Calculated properties

Compound  Symmetry  lab value  Functional  Remark  E_form [eV atom⁻¹]
iron distannide  No. 69  -  DFT-PBEsol  -  -0.07
PtCu2Al  F-43m  -  MS-PBEl  -  -0.50
NbTaAl₂O₈  No. 44  -  DFT (r2SCAN)  -  -3.10
Zn₃Mg₃S₂Te₄  No. 1  -  DFT (LDA)  -  -0.74
InNi₅P  No. 123  -  PET-OMat-S (machine-learned potential)  -  -0.31
MgCdS2  Cm  -  r2SCAN+D3(BJ)  doubtful: it includes the strain energy of another functional's geometry  -1.28
AuPdRuV  No. 47  -  DFT (r2SCAN)  doubtful  -0.07
Al₂NP  No. 160  -  DFT-PBEsol  -  -0.68
Ga₇P₃Bi₂Sb₂  No. 160  -  DFT (LDA)  doubtful: it includes the strain energy of another functional's geometry  -0.12
V₂WTaP₄  No. 42  -  r2SCAN+SOC  -  -0.80
BiInO3  Pna21  -  DFT-PBEsol  -  -1.43
Sr4Zn3HgAs4  P1  -  SOGGA11  -  -0.84
copper gallium selenide  No. 156  CuGaSe2 (I-42d): formation enthalpy = -316.6 kJ/mol  DFT-PBEsol  -  -0.38
Cu3Ni  I4/mmm  -  revTPSS  -  0.02
Na2Al2Se3S  P1  -  DFT-PBEsol  -  -1.05
CuCo₄Lu₅  No. 123  -  hybrid DFT (HSE06)  doubtful  -0.36
MgCa₂NSb  No. 123  -  SCAN  -  -1.08
GaAg₃La₂  No. 8  -  r2SCAN+SOC  -  -0.42
ZnCoY₂C  No. 123  -  rSCAN  -  -0.41
KBiO2  C2/c  -  r2SCAN+D3(BJ)  -  -1.54
BiSbNb2O8  I-4  -  MS-B86bl  -  -1.93
Cs2Ag2HfSe3S  P1  -  DFT-PBEsol  -  -1.01
Hg4SSe3  P-4m2  -  DFT-PBEsol  -  -0.19
TiRhZn  C2/c  -  DFT (r2SCAN)  -  -0.60